r²SCAN predicts that Ti3NbO8 [P2/m] (remark: the magnetic order is undecided) has a net magnetic moment of 0.04 μB/atom.

r²SCAN predicts that tetragonal InO4Pd2 [I41/a] has a net magnetic moment of 0.00 μB/atom.

HSE predicts that monoclinic Ag2GeMgO4 [Pc] has a net magnetic moment of 0.00 μB/atom.

r²SCAN predicts that hexagonal As7C8LiTi16 [P-6m2] (remark: the magnetic order is undecided) has a net magnetic moment of 0.04 μB/atom.

r2SCAN+rVV10 gives CaBiO3 [R3] a net magnetic moment of 0.00 μB/atom.

r²SCAN gives Fe2Co [Cmcm] a net magnetic moment of 2.46 μB/atom.

r²SCAN predicts that monoclinic Ca7LiSe16Sn4 [C2/m] has a net magnetic moment of 0.00 μB/atom.

HSE06+D3 predicts that orthorhombic CsHgPrSe3 [Cmcm] (remark: 4f moments left out) has a net magnetic moment of 0.00 μB/atom.

PBE0 predicts that monoclinic Ca3EuF40Ti8 [Cm] (remark: the magnetic order is undecided) has a net magnetic moment of 0.13 μB/atom.

HSE06+D3 gives monoclinic Ag2P2S6Zn [C2/c] a net magnetic moment of 0.00 μB/atom.

r²SCAN predicts that hexagonal Ba3Cr2MoO9 [P63/mmc] has a net magnetic moment of 0.00 μB/atom.

r2SCAN+rVV10 gives columbium a net magnetic moment of 0.00 μB/atom.

r²SCAN gives Bi2InO6 [P321] a net magnetic moment of 0.00 μB/atom.

HSE gives rhombohedral calcium zirconium trioxide [R-3] a net magnetic moment of 0.00 μB/atom.

r²SCAN predicts that cubic Ba2MgO6Se [Fm-3m] has a net magnetic moment of 0.00 μB/atom.

r²SCAN predicts that rock-salt lanthanum monoarsenide [Fm-3m] has a net magnetic moment of 0.00 μB/atom.